DFT results

PBE run on tetragonal perovskite PbTiO3 finished: theoretical band-gap energy = 1.75 eV
PBE run on In3PAs2 in I-4m2, no. 119 finished: B0 = 52 GPa
PBE run on CrAu4 in I4/m, no. 87 finished: mean atomic volume = 17.4 Å³/atom
LDA run on SnGe3SSe3 in Pm, no. 6, uniaxial [010] strain of +2.4% finished: mean atomic volume = 21.9 Å³/atom
PBEsol run on Mn2OS in R-3m, no. 166 finished: net magnetic moment μ = 0.00 μB per atom
rev-vdW-DF2 run on SnPtS4 in P2/m, no. 10 finished: reciprocal of the direction-averaged inverse hole effective mass = 0.549 m_e
PBE run on Co3NiSi8 in I4/mmm, no. 139, (001)-plane biaxial strain: -2% finished: mean atomic volume = 12.8 Å³/atom
HSE06@PBE run on LaYAl2O6 in I-42m, no. 121, (001)-plane biaxial strain: -1% finished: theoretical lowest direct bandgap = 5.347 eV
PET-OMat-S (machine-learned potential) run on Hf3CN in R-3, no. 148 finished: GH = 109.1 GPa, VRH Young's modulus = 275.4 GPa, elastic tensor component C11 = 339.9 GPa, elastic tensor component C12 = 127.6 GPa, elastic tensor component C13 = 108.8 GPa, elastic tensor component C33 = 364.4 GPa
PBEsol run on MnFeCo6 in P4/mmm finished: N(E) within ~0.2 eV of EF = 1.591 states/eV per atom, spin polarisation of the electronic states near the Fermi level = 2.44 %, highest spin magnetic moment among all atomic sites = 2.472 μ_B
PBE run on MnPtAs in P-62m, no. 189, AFM, alternating (0001) planes finished: mean atomic volume = 16.2 Å³/atom
MS2 run on MgGeN2 in P3m1, -0.75% biaxial strain in the (0001) plane finished: elastic strain energy = 1.636 meV per atom, mean in-plane stress σ∥ (positive = tensile) = -2.532 GPa
LAK run on ordered SnS1.5Se0.5, 2D sheet (remark: doubtful) finished: CBM depth below vacuum = 5.02 eV
r²SCAN run on Ru4Pt in P-3m1, -2% biaxial strain in the (0001) plane finished: N(E) within ~0.2 eV of EF = 0.842 states/eV per atom, elastic strain energy = 23.11 meV per atom, mean in-plane stress σ∥ (positive = tensile) = -14.16 GPa
GFN1-xTB (tight binding) run on W2Mo2S7Se in Pm, no. 6 finished: reciprocal of the direction-averaged inverse hole effective mass = 0.812 m_e, GH = 33.06 GPa, VRH Young's modulus = 82.96 GPa, Voigt-Reuss-Hill Poisson ratio ν_VRH = 0.255
LDA run on NbN in Fm-3m, no. 225 (remark: doubtful: it includes the strain energy of another functional's geometry) finished: E_form = -1.39 eV per atom [observed: NbN (phase not stated): formation enthalpy = -237.7 kJ/mol, or -1.232 eV/atom (298 K)]